Calculated properties

Cs2TlSb(100) slab (Imm2, #44), 11.5 Å slab
functional: HISS+SOC
electron affinity (EA): 1.74 eV

TaGaOCl4, Br_Cl center in a sheet, 1 of 16 replaced
functional: DFT-LDA
electron affinity (EA): 5.30 eV

LaSeF(11-20) slab (P6_3/mmc, #194), 4.2 Å slab
functional: r2SCAN meta-GGA
electron affinity (EA): 3.85 eV

MgZn2S2Se(010) slab (Imm2, #44), 11.8 Å slab
functional: r2SCAN meta-GGA
electron affinity (EA): 3.48 eV

ordered Sn0.5Ge0.5S0.75Se1.25 (Pm, #6), two-dimensional (2D) nanosheet, 2L
functional: r2SCAN+D3(BJ)
remark: doubtful
electron affinity (EA): 5.77 eV

ordered Si0.5Sn0.5(001) slab (P4_322, #95), hydrogen-terminated film, 4.5 Å thick
functional: HSE06 hybrid DFT
electron affinity (EA): 2.86 eV

TiGeTe4 (Cmc2_1, #36), two-dimensional (2D) nanosheet, 1 layer thick
functional: BEEF-vdW
electron affinity (EA): 4.34 eV

SrCaMgP2, (110) thin film, ~8 Å thick, indexed on the ordered crystal's axes, outermost Ca replaced by Ba
functional: DFT-LDA
electron affinity (EA): 1.96 eV

RbMgAgTe2(100) slab (I-4m2, #119), 11.2 Å slab
functional: SOGGA
electron affinity (EA): 2.93 eV

PdTl2Br2Cl4 (I4/mmm), (100) surface, 13.9 Å film
functional: r2SCAN meta-GGA
electron affinity (EA): 6.31 eV

BaMnAs2O8 (C2/m), (110) surface, 8.9 Å film
functional: DFT (PBEsol)
remark: not the ground state
electron affinity (EA): 4.83 eV

ordered Mg0.5Hg0.5Se(110) slab (I-42d, #122), 10.6 Å slab
functional: LAK
electron affinity (EA): 4.14 eV

Y2SSe2 (Immm), (010) surface, 11.2 Å film
functional: WC
electron affinity (EA): 4.18 eV

In3AsS3(010) slab (Cm, #8), 4.0 Å slab
functional: HSE06 hybrid DFT
remark: doubtful
electron affinity (EA): 4.06 eV

TiTaO4 (P2/c), (001) surface, 10.0 Å film
functional: r2SCAN+rVV10
electron affinity (EA): 3.69 eV

Ge3Se4(010) slab (C2/m, #12), 7.4 Å slab
functional: PBEsol+D3(BJ)
electron affinity (EA): 4.61 eV